## silver cobalt oxide (AgCoO2) [P6_3/mmc], (10-11)-oriented surface, spin polarization neglected
r2SCAN+U results
remark: may be polar
surface energy σ: 1.53 J/m²

## RuPtBe2 [Fm-3m]
r2SCAN+rVV10 results
K0: 240 GPa

## ScSbTe [Pnma]
r2SCAN+rVV10 results
V/N: 25.3 A^3/atom

## Ag2GaBSe4 [I-4]
HSE06 results
V/N: 22.1 A^3/atom